{"compound": "cubic Mg15BaC8", "space_group": "F-43m, No. 216", "method": "r2SCANh", "magnetization M [μB per atom]": 0.0}
{"compound": "monoclinic Zr4C3", "space_group": "C2/m, No. 12", "system": "(1 0 0)-oriented surface", "method": "the study of adsorption in HSE06+D4 (starting from r2SCAN's structures)", "H adsorption energy (HSE06+D4) [eV]": -1.52, "Cl adsorption energy (HSE06+D4) [eV]": -3.45, "E_ads(H) − E_ads(Cl) (HSE06+D4) [eV]": 1.93}
{"compound": "LaCuS3", "space_group": "P21", "method": "HSE06", "computed energy band gap [eV]": 2.2}
{"compound": "hexagonal SnCoU", "space_group": "P-62m, No. 189", "method": "r²SCAN", "D_calc [g/cm^3]": 11.71, "formation energy with respect to competing phases [meV atom⁻¹]": -3, "cohesion energy [eV per atom]": 4.69, "total DOS at the Fermi energy [per eV per atom]": 0.50}
{"compound": "orthorhombic MoBi2O6", "space_group": "Pca21, No. 29", "method": "r2SCAN+rVV10", "modulus of rigidity (G) [GPa]": 51, "Young's modulus [GPa]": 118}
{"compound": "ilmenite cadmium metastannate", "space_group": "R-3, No. 148", "method": "r2SCAN+rVV10", "average volume per atom [A^3/atom]": 13}
{"compound": "monoclinic MoZr5", "space_group": "C2/m, No. 12", "method": "r²SCAN", "bulk modulus B_0 [GPa]": 98}
{"compound": "tetragonal In11Cu9Se20", "space_group": "I-4, No. 82", "method": "r²SCAN", "D_calc [g/cm^3]": 5.58, "formation energy with respect to competing phases [meV atom⁻¹]": 44, "cohesion energy [eV per atom]": 3.33}
{"compound": "tetragonal Ni4Ca3B4N3", "space_group": "I4/mmm, No. 139", "method": "r²SCAN", "formation energy E_f of the most favorable swap defect between two different elements [eV]": 3.02}
{"compound": "CuScS2", "space_group": "P3m1", "method": "r²SCAN", "bulk modulus B_0 [GPa]": 91}
{"compound": "orthorhombic Ni4Sr3As4", "space_group": "Immm, No. 71", "method": "r²SCAN", "magnetization M [μB per atom]": 0.0}
{"compound": "Cu2CdSiSe2S2", "space_group": "C2", "method": "the study of doping limits (r2SCAN, against HSE06's band edges)", "n-type doping limit below the conduction band minimum [eV]": 0.923, "p-type pinning energy relative to the VBM [eV]": 0.12}
{"compound": "rhombohedral AlGeTe", "space_group": "R-3m, No. 166", "system": "scheme: MBD-FI, parts: layers", "method": "HSE06+MBD-FI (on r2SCAN+rVV10's structures)", "HSE06+MBD-FI exfoliation energy [meV/Å²]": 12.7}
{"compound": "tetragonal HfLi4Te4", "space_group": "I-42m, No. 121", "method": "r2SCAN+rVV10", "modulus of rigidity (G) [GPa]": 9, "Young's modulus [GPa]": 24}
{"compound": "hexagonal NaGeN", "space_group": "P63mc, No. 186", "method": "r²SCAN", "magnetization M [μB per atom]": 0.0}
{"compound": "tetragonal Sn4CsO8", "space_group": "I4/m, No. 87", "method": "r²SCAN", "modulus of rigidity (G) [GPa]": 43, "Young's modulus [GPa]": 116}
{"compound": "tetragonal tungsten digermanide", "space_group": "I4/mmm, No. 139", "system": "(1 0 3)-oriented surface", "method": "r²SCAN", "surface energy γ [J m⁻²]": 1.8}
{"compound": "triclinic ReIn17Se27", "space_group": "P1, No. 1", "method": "r2SCAN+rVV10", "computed energy band gap [eV]": 0.2}
{"compound": "tetragonal AlCu3Se4", "space_group": "I-42m, No. 121", "method": "r2SCAN+rVV10", "remark": "with most of the surface rearranged", "elongation of the Wulff shape": 1.044, "flatness of the Wulff construction": 1, "surface area fraction of the dominant form on the equilibrium crystal shape [%]": 36, "area-averaged γ of the equilibrium crystal shape (ECS) [J m⁻²]": 0.64, "energy of formation of a 5 nm nanocrystal [eV per atom]": -0.357, "sphericity Ψ of the equilibrium particle shape": 0.95}
{"compound": "trigonal GaGeSe3", "space_group": "P-31m, No. 162", "method": "r2SCAN+rVV10", "average volume per atom [A^3/atom]": 24}
{"compound": "hexagonal Mn6TbGe6", "space_group": "P6/mmm, No. 191", "system": "(10-10)-oriented surface", "method": "RPBE", "surface energy γ [J m⁻²]": 1.3}
{"compound": "chalcopyrite CuBSe2", "method": "r²SCAN", "optical dielectric constant calculated with r2SCAN": 8.83}
{"compound": "orthorhombic Ti4BN2", "space_group": "Cmcm, No. 63", "system": "(0 2 3)-oriented surface", "method": "r²SCAN", "E_vac − E_F [eV]": 3.6}
{"compound": "orthorhombic AlNb", "space_group": "Cmmm, No. 65", "method": "r²SCAN", "modulus of rigidity (G) [GPa]": 75, "Young's modulus [GPa]": 194}